Formula & Space group & Theory & Volume [Å^3/atom] \\
\hline
orthorhombic KMg$_4$(PO$_4$)$_3$ & Pnnm & r2SCAN & 12.1 \\
Tb3Ga5O12 & Ia-3d & r2SCAN & 11.6 \\
monoclinic KCo$_2$ScF$_8$ & C2/m & r2SCAN+U & 14.7 \\
hexagonal Hf$_6$CrTe$_2$ & P$\bar{6}$2m & r2SCAN & 20.8 \\